crystal; space group; case; expt.; theory; result
AgAl6; R-3; Au substituting for Ag, 1 in 4; -; DFT (PBEsol); "lattice parameter along the a axis 7.519 angstrom; lattice constant c 7.006 angstrom; mean dopant–neighbour distance over the 12 closest atoms 2.849 angstrom; ΔV/V (per-atom volumes) -0.174 %"
ordered Ga0.6Al0.4P0.6As0.4; Cm; Ge atom occupying an Al lattice site (next to 1 As and 3 P), 1 out of 6; -; r2SCAN meta-GGA; "lattice parameter along the a axis 12.97 angstrom; cell length b 3.937 angstrom; lattice constant c 9.638 angstrom; mean dopant–neighbour distance over the 4 closest atoms 2.446 angstrom; ΔV/V (per-atom volumes) 0.523 %"
HfZrSe3Te; Pm; -; -; PBE+D3(BJ); "lattice parameter along the a axis 6.260 angstrom; cell length b 3.762 angstrom; lattice constant c 6.517 angstrom; ρ 6.861 g/cm^3; average nearest-neighbor distance 2.701 angstrom; conventional-cell β 90.30 °"
VCrO2Cl2; -; sheet; -; DFT (PBEsol); "lattice parameter along the a axis 3.195 angstrom; cell length b 3.809 angstrom; average nearest-neighbor distance 2.082 angstrom; vertical distance between the top and bottom atoms 5.111 angstrom; avg. distance from V to its 4 NNs 2.004 angstrom"
TiSn2S3Se3; P3m1; -; -; PBE+D3(BJ); "lattice parameter along the a axis 3.660 angstrom; lattice constant c 17.60 angstrom"
HfO2; P42/nmc; Nb substituting for Hf, 1 in 8; -; DFT (PBE); "lattice parameter along the a axis 3.589 angstrom; lattice constant c 5.204 angstrom; mean dopant–neighbour distance over the 4 closest atoms 2.014 angstrom; ΔV/V (per-atom volumes) -0.495 %"
rutile titanium dioxide; P42/mnm; -; a = 4.58, c = 2.95 Å (rutile); DFT (PBE); "lattice parameter along the a axis 4.647 angstrom; lattice constant c 2.968 angstrom"
ordered Sn0.875Si0.125; P-43m; C atom occupying a Si lattice site, 1 out of 4; -; DFT (PBEsol); "lattice parameter along the a axis 6.329 angstrom; mean dopant–neighbour distance over the 4 closest atoms 2.277 angstrom; ΔV/V (per-atom volumes) -2.843 %"
AlN; Fm-3m; C substituting for N, 12.5% C; -; DFT (PBEsol); "lattice parameter along the a axis 4.073 angstrom; mean dopant–neighbour distance over the 6 closest atoms 2.039 angstrom; ΔV/V (per-atom volumes) 2.053 %"
lead scandium tantalate (Pb2ScTaO6); Amm2; Al atom occupying a Pb lattice site, 1 out of 6; -; DFT (PBE); "lattice parameter along the a axis 8.159 angstrom; cell length b 5.841 angstrom; lattice constant c 5.956 angstrom; mean dopant–neighbour distance over the 3 closest atoms 1.842 angstrom; ΔV/V (per-atom volumes) -0.329 %"
Sn2Ge3Si7; P3m1; -; -; r2SCAN meta-GGA; "lattice parameter along the a axis 3.995 angstrom; lattice constant c 19.92 angstrom"
W3VS4Se4; P-6m2; I substituting for Se (site 2 of 2), 25% I; -; PBE+D3(BJ); "lattice parameter along the a axis 3.230 angstrom; lattice constant c 25.06 angstrom; mean dopant–neighbour distance over the 3 closest atoms 2.818 angstrom; ΔV/V (per-atom volumes) 3.021 %"